{"compound": "Li2ScAlO4", "space_group": "I-4m2", "method": "r2SCAN", "volume [Å³ per atom]": 9.0}
{"compound": "Li3TlI4", "space_group": "I-42m", "method": "PBE", "magnetic moment [μB per atom]": 0.00}
{"compound": "TbRuGe", "space_group": "Pnma", "method": "PBE", "remark": "4f moments left out", "magnetic moment [μB per atom]": 0.00}
{"compound": "LaPt2Tl", "space_group": "Pmma", "method": "r2SCAN", "formation energy [eV per atom]": -0.86}
{"compound": "Fe3MoO6", "space_group": "P-1", "method": "r2SCAN+U", "density [g/cm³]": 5.57, "energy above competing phases [meV/atom]": 57}
{"compound": "AlRhS3", "space_group": "R3c", "method": "r2SCAN", "formation energy [eV per atom]": -0.91}
{"compound": "MoAl5BC3", "space_group": "P3m1", "method": "r2SCAN", "magnetic moment [μB per atom]": 0.00}
{"compound": "BaZnS2", "space_group": "P3m1", "method": "r2SCAN+rVV10", "calculated band gap [eV]": 1.85}
{"compound": "AuGaTe2", "space_group": "Ibam", "method": "HSE06", "calculated band gap [eV]": 0.34}
{"compound": "MgCoF6", "space_group": "P-31c", "method": "r2SCAN+U", "magnetic moment [μB per atom]": 0.00}
{"compound": "HgAuI3", "space_group": "P21", "system": "non-spin-polarized", "method": "r2SCAN+rVV10", "bulk modulus [GPa]": 13}
{"compound": "Mn2Se3", "space_group": "R3m", "method": "r2SCAN", "magnetic moment [μB per atom]": 1.60}